Calculated properties

formula  symmetry  case  functional  remark  surface energy σ [J/m²]  experiment
(111)-oriented cubic palladium diselenide surface  -  d_slab = 10.9 Å  PET-OMat-S (machine-learned potential)  -  0.59  -
(11-20)-oriented hexagonal close-packed yttrium surface  -  d_slab = 7.2 Å  r2SCAN  doubtful: it includes the strain energy of another functional's geometry  1.03  -
(110)-oriented Ta2 W1 surface  P4/mmm  d_slab = 9.2 Å  PBE  -  2.63  -
(010)-oriented Co1 Fe1 surface  Amm2  d_slab = 8.0 Å  EAM (force field)  -  1.77  -
bcc Fe  Im-3m  (111) surface, 10.6 Å film  WC  doubtful: it includes the strain energy of another functional's geometry  3.18  Fe (bcc, Im-3m): mean surface energy 2.1 J/m²
(100)-oriented Al1 In2 Sb3 surface  I-4m2  d_slab = 9.2 Å  PBEsol+D3(BJ)  -  0.74  -
(110)-oriented Al2 Co1 Ru1 surface  P4/mmm  d_slab = 6.2 Å  PBEsol  -  2.48  -
rock-salt InN  Fm-3m  (001) surface, 11.6 Å film  PBEsol  -  0.93  -